r2SCAN with HSE06 band edges gives substitutional Br on the O site in α-Al2O3 (remark: a further charge may be stable; the carriers may be the host's own; a charge may not be stable; this method missed its lab check) a most positive stable charge of 3 e. DD-RSH-CAM predicts that interstitial Ru in zinc blende CdS [F-43m, no. 216] (remark: a lower state may be missing; a further charge may be stable; this method missed its lab check) has a most positive stable charge of 3 e and a minimum stable charge state of 0.00 e. r2SCAN+rVV10 with HSE06 band edges predicts that interstitial P in 2H-WS2 (remark: a lower state may be missing) has a most positive stable charge of 0.00 e and a minimum stable charge state of -1 e. dielectric-dependent range-separated hybrid r2SCAN predicts that interstitial B inside the layer in free-standing monolayer 2H-MoS2 has a stable charge state, max. of 1 e and a lowest stable charge state of -1 e. DD-RSH-CAM gives substitutional Ba on the Hf site in m-HfO2 (remark: a charge may not be stable) a most positive stable charge of 4 e. r2SCAN with HSE06 band edges gives substitutional Ga on the Pb site in TiZrPb2O6 [R3m, no. 160] (lattice site of multiplicity 3 and Wyckoff letter a, bonded to 9 O, bond lengths averaging 2.77 Å) (remark: a further charge may be stable; this method missed its lab check) a most positive stable charge of 1 e and a minimum stable charge state of -1 e. r2SCAN with HSE06 band edges predicts that Nb on Ga's site in wurtzite GaN [P63mc] (remark: a further charge may be stable) has a most positive stable charge of 2 e and a minimum stable charge state of 0.00 e. hybrid DFT (HSE06) gives W on Si's site in Si2ON2 [Cmc21] a most positive stable charge of 2 e and a minimum stable charge state of -3 e. hybrid DFT (HSE06) gives interstitial K in rutile TiO2 [P42/mnm] (remark: a lower state may be missing; a further charge may be stable; this method missed its lab check) a most positive stable charge of 1 e and a minimum stable charge state of 0.00 e. r2SCAN+rVV10 with HSE06 band edges predicts that Ta on Ga's site in zinc-blende GaSb [F-43m] (remark: a charge may not be stable) has a most positive stable charge of 1 e and a minimum stable charge state of 0.00 e. r2SCAN with HSE06 band edges gives Hf on B's site in Al7BN8 [Cm] (an ordered alloy) (remark: a further charge may be stable; this method missed its lab check) a most positive stable charge of 1 e and a minimum stable charge state of 0.00 e. r2SCAN+rVV10 with HSE06 band edges predicts that interstitial Mg in 2H-WSe2 [P6_3/mmc, no. 194] (remark: a further charge may be stable; a lower state may be missing) has a most positive stable charge of 2 e and a minimum stable charge state of 0.00 e. r2SCAN with HSE06 band edges predicts that substitutional Bi on the C site in 3C-SiC [F-43m, no. 216] (remark: a further charge may be stable; this method missed its lab check) has a most positive stable charge of 2 e and a minimum stable charge state of 0.00 e. r2SCAN+rVV10 with HSE06 band edges predicts that interstitial K in molybdite (MoO3) (remark: a lower state may be missing; a further charge may be stable) has a most positive stable charge of 1 e and a minimum stable charge state of 0.00 e. r2SCAN with HSE06 band edges gives C on O's site in HfZrO4 [Cmmm] (on the 4g site with 1 Hf + 2 Zr neighbours at a mean 2.10 Å) (remark: a further charge may be stable) a most positive stable charge of 4 e and a minimum stable charge state of -2 e. DD-RSH-CAM predicts that interstitial Na in bixbyite In2O3 [Ia-3] (remark: a lower state may be missing; this method missed its lab check) has a most positive stable charge of 1 e and a minimum stable charge state of 0.00 e.